DFT results

[r2SCAN+rVV10] short-circuited Rh(001)/Hf0.5Zr0.5O2(001)/Rh(001) capacitor with the film in the ferroelectric Pca2_1 phase, 8 cation planes thick, ordered alloy, fcc Rh strained to fit the film, abrupt single-domain model, polarization counted from cubic fluorite, at the interface that the polarization points toward (remark: not checked against measurements; the electrode is strained by up to 6.2%; an electrode reconstructed): number of contacts per unit area between film O and electrode Rh atoms = 7.6 per nm², length of the shortest contact between oxygen in the film and rhodium in the electrode = 2.12 Å, average contact length d_avg from oxygen in the film to rhodium in the electrode = 2.12 Å, number of contacts per unit area between film Zr and electrode Rh atoms = 15.1 per nm², length of the shortest contact between zirconium in the film and rhodium in the electrode = 2.80 Å, average contact length d_avg from zirconium in the film to rhodium in the electrode = 3.04 Å
[HSE06 on r2SCAN geometries] Si3N4, recoil event initiated on the silicon sublattice, β-Si3N4 lattice, 182 atoms, T = 0 K, one run, 56.3 eV primary knock-on atom with 4 bonds to N, launched along [-0.11 -0.13 0.24 1] at 23° to the vector to a bonded neighbour, aimed to miss the N atom 1.6 Å ahead by 0.7 Å (remark: not checked against measurements): highest potential energy of any trajectory frame, referenced to the ideal crystal = 43.12 eV